DFT results

compound  space group  functional  remark  result
PtRh<sub>4</sub>Co<sub>3</sub>  P-6m2, no. 187  r²SCAN  -  incompressibility 243 GPa
AlMn<sub>2</sub>AgTe<sub>4</sub>  I-42m, no. 121  r²SCAN+rVV10  -  cell volume per atom 30 Å³ per atom
SnInNb<sub>2</sub>  Pm, no. 6  r²SCAN  -  E<sub>form</sub> 0.0 eV per atom
Y<sub>4</sub>B  Pmmn, no. 59  r²SCAN  the magnetic order is undecided  largest atom-resolved magnetic moment 0.40 μB; magnetization 0.17 T; magnitude of the spin polarisation P at the Fermi energy 0.00 %; FM stabilisation energy against the most favourable competing order 0.0 meV per magnetic atom
AgHf<sub>2</sub>O<sub>6</sub>B  P321, no. 150  r²SCAN  -  crystal density 8.05 g/cc; energy above the convex hull of competing phases 233 meV per atom; energy of cohesion 6.61 eV per atom
GeSe<sub>3</sub>S  Pna2<sub>1</sub>, no. 33  r²SCAN+rVV10  -  cell volume per atom 27 Å³ per atom
Mg<sub>3</sub>SbP  R3c, no. 161  r²SCAN+rVV10  -  crystal density 3.23 g/cc; energy of cohesion 2.96 eV per atom
Ca<sub>5</sub>CAs<sub>2</sub>  P2<sub>1</sub>/c, no. 14  r²SCAN  -  cell volume per atom 25 Å³ per atom